compound & space group & theory & remark & formation energy [eV/atom] \\
\hline
TiIr$_{5}$P & P4/mmm, no. 123 & LDA & doubtful: it includes the strain energy of another functional's geometry & -0.6 \\
TaVWSi$_{6}$ & Fmm2, no. 42 & PET-MAD-S 1.6 (machine-learned potential) & - & -0.3 \\
RhCu & P4/nmm, no. 129 & optB86b-vdW & - & 0.0 \\
Ti$_{3}$GaB$_{4}$ & Pmmm, no. 47 & r²SCAN+rVV10 & doubtful: it includes the strain energy of another functional's geometry & -0.9 \\
RbCsCaH4 & I4mm & OFR2 & - & -0.4 \\
LaRh$_{2}$Zn$_{3}$ & P6/mmm, no. 191 & r²SCAN+SOC & - & -0.6 \\
Mo$_{4}$WRu & P4/mmm, no. 123 & HSE06 & doubtful: it includes the strain energy of another functional's geometry & 0.1 \\
ScCu2Ga4 & R-3m & r²SCAN+SOC & - & -0.3 \\
Ga$_{7}$NAs$_{6}$ & R3m, no. 160 & HSE06 & doubtful: it includes the strain energy of another functional's geometry & -0.3 \\
Y6Zn2Al3In & I4mm & PBEsol & - & -0.4 \\
NaInSeTe & R3m, no. 160 & SG4 & - & -0.5 \\
TaSi$_{2}$C$_{3}$ & P3m1, no. 156 & AM05 & - & 0.0 \\
LiNbO3-type ZnGeO$_{3}$ & - & r²SCAN+D3(BJ)-ATM & - & -1.7 \\
Ti$_{3}$Mo$_{2}$Pd & P4/mmm, no. 123 & r²SCAN-L & doubtful: it includes the strain energy of another functional's geometry & -0.3 \\
Hg$_{2}$PCl$_{2}$ & C2/m, no. 12 & LDA & - & -0.6 \\
NiCuAl & Cmcm, no. 63 & HSE06 & - & -0.4 \\
Rh$_{4}$GaAlSn$_{2}$ & Pmmm, no. 47 & LDA & doubtful: it includes the strain energy of another functional's geometry & -0.6 \\
Li$_{2}$HfCl$_{6}$ & R$\bar{3}$, no. 148 & r²SCAN+D3(BJ)-ATM & - & -2.2 \\
CsLaS$_{2}$O$_{8}$ & P$\bar{3}$m1, no. 164 & r2SCAN & - & -2.2 \\
Sr$_{2}$Ir$_{3}$Rh & R$\bar{3}$m, no. 166 & r2SCAN & - & -0.3 \\
Ce3Ni2O6 & I4/mmm & HSE06 & doubtful: it includes the strain energy of another functional's geometry & -2.9 \\
Li$_{2}$CaMg$_{3}$Au$_{6}$ & Cmmm, no. 65 & PBEsol & doubtful: it relaxed to a cell whose proportions differ from the given one's by over 8% & -0.6 \\
Mo$_{2}$GaC & R3m, no. 160 & LDA & doubtful: it includes the strain energy of another functional's geometry & -0.2 \\
ordered Cd$_{0.75}$Zn$_{0.25}$S & P$\bar{4}$3m, no. 215 & PBEsol & - & -0.7 \\